Simulation summary

When the point defect Ni$_{Si}$ in elemental silicon (charge-state-specific ground-state geometry) is calculated with HSE (remark: the spin is unsure; a charge isn't stable at this strain), the charge transition level ε(-1/-2) relative to the VBM at -2% biaxial strain in the (001) plane, most favorable defect orientation is 1.085 eV and the charge transition level ε(-1/-2) relative to the VBM at +2% biaxial strain in the (001) plane, most favorable defect orientation is 0.978 eV.
We ran CCSD(T)//PBE0-D3(BJ) on the gas-phase reaction CoBr2 → CoBr + Br (remark: a large T1 diagnostic) and found that its ΔH$_{diss}$(298 K) of the bond is 370.0 kJ/mol.